Simulation summary

Compound	Space group	Case	Functional	In-O bond length (most elongated bond of this type) under a shear strain of 0% [Å]	In-O bond length (most elongated bond of this type) under a shear strain of 1.4% [Å]	In-O bond length (most elongated bond of this type) under a shear strain of 3.5% [Å]	In-O bond length (most elongated bond of this type) under a shear strain of 7% [Å]	In-O bond length (most elongated bond of this type) under a shear strain of 10.5% [Å]	In-O bond length (most elongated bond of this type) under a shear strain of 14% [Å]
In2O3	Ia-3	bixbyite-type structure, in shear on (011) along [11-1], other stresses relaxed	DFT-r2SCAN	2.228	2.237	2.252	2.283	2.321	2.370